Calculated properties

Calculations on Cr3 Ta2 W6 [No. 12] with PET-OMat-S (machine-learned potential) yield a modulus of rigidity (Hill average) of 102.3 GPa, an E_Hill of 270.4 GPa, a VRH Poisson's ratio of 0.321, a longitudinal wave speed c_L in a polycrystal of 4.945 km s⁻¹, a v_t (polycrystal) of 2.538 km s⁻¹ and a Θ_D (elastic) of 340.1 K.

With MACE-MPA-0 (machine-learned potential), we obtain for Al1 Bi2 O6 Ti1 [No. 146] a modulus of rigidity (Hill average) of 42.61 GPa, an E_Hill of 113.7 GPa, a C11 of 210.4 GPa, a C12 of 121.5 GPa, a C13 of 63.30 GPa and a C33 of 148.2 GPa.

Calculations on Ag1 Eu1 F1 Te1 [No. 129] with SevenNet-0 (machine-learned potential) yield a modulus of rigidity (Hill average) of 17.27 GPa, an E_Hill of 46.76 GPa, a C11 of 80.15 GPa, a C12 of 38.00 GPa, a C13 of 44.44 GPa and a C33 of 67.06 GPa.

Calculations on In3 O6 Sc1 [No. 148] with MACE-MPA-0 (machine-learned potential) yield a modulus of rigidity (Hill average) of 58.75 GPa, an E_Hill of 155.8 GPa, a C11 of 240.4 GPa, a C12 of 109.7 GPa, a C13 of 114.6 GPa and a C33 of 191.4 GPa.

Calculations on SrMg2Zn2 [I4/mmm] with PET-OMat-S (machine-learned potential) yield a modulus of rigidity (Hill average) of 12.43 GPa, an E_Hill of 33.07 GPa, a C11 of 38.00 GPa, a C12 of 35.02 GPa, a C13 of 22.15 GPa and a C33 of 57.71 GPa.

With vdW-DF-cx, we obtain for SiGeO4 [I-4] a modulus of rigidity (Hill average) of 21.30 GPa, an E_Hill of 53.54 GPa, a C11 of 70.06 GPa, a C12 of -0.03 GPa and a C13 of 34.74 GPa.

With MACE-MPA-0 (machine-learned potential), we obtain for Co1 Cu2 Ga1 Se4 [No. 121] a modulus of rigidity (Hill average) of 19.66 GPa, an E_Hill of 53.18 GPa, a C11 of 74.78 GPa, a C12 of 53.13 GPa, a C13 of 52.80 GPa and a C33 of 73.81 GPa.

Calculations on As2 Nb2 P1 [No. 8] with PET-OMat-S (machine-learned potential) yield a modulus of rigidity (Hill average) of 69.88 GPa, an E_Hill of 176.2 GPa, a VRH Poisson's ratio of 0.261, a longitudinal wave speed c_L in a polycrystal of 5.718 km s⁻¹, a v_t (polycrystal) of 3.252 km s⁻¹ and a Θ_D (elastic) of 407.4 K.

Calculations on Ag1 Co2 Pd1 [No. 11] with EAM (force field) yield a modulus of rigidity (Hill average) of 50.70 GPa, an E_Hill of 138.0 GPa, a VRH Poisson's ratio of 0.361, a longitudinal wave speed c_L in a polycrystal of 4.806 km s⁻¹, a v_t (polycrystal) of 2.243 km s⁻¹ and a Θ_D (elastic) of 314.4 K.

With MACE-MPA-0 (machine-learned potential), we obtain for Li1 Pt2 Ta1 [No. 123] a modulus of rigidity (Hill average) of 62.71 GPa, an E_Hill of 160.5 GPa, a C11 of 213.1 GPa, a C12 of 78.48 GPa, a C13 of 88.44 GPa and a C33 of 161.6 GPa.

Calculations on ZrP2O6H2 [P-3m1] (on the lattice of ZrP2O6F2) with SevenNet-0+D3(BJ) (machine-learned potential) yield a modulus of rigidity (Hill average) of 22.58 GPa, an E_Hill of 55.48 GPa, a C11 of 142.8 GPa, a C12 of 52.44 GPa, a C13 of 9.50 GPa and a C33 of 19.29 GPa.

Calculations on D022 Ni₃Al with SevenNet-0 (machine-learned potential) yield a modulus of rigidity (Hill average) of 55.39 GPa, an E_Hill of 150.7 GPa, a total-energy difference E − E_Pm3̄m of 23.78 meV per atom, a VRH Poisson's ratio of 0.360, a longitudinal wave speed c_L in a polycrystal of 5.841 km s⁻¹ and a v_t (polycrystal) of 2.731 km s⁻¹. Experiment gives Ni3Al (L1_2, Pm-3m) a shear modulus of 77.3 GPa and a Young's modulus of 200 GPa (298 K). Experiment gives Ni3Al (Pm-3m) a Poisson's ratio of 0.305 (polycrystal, 298 K).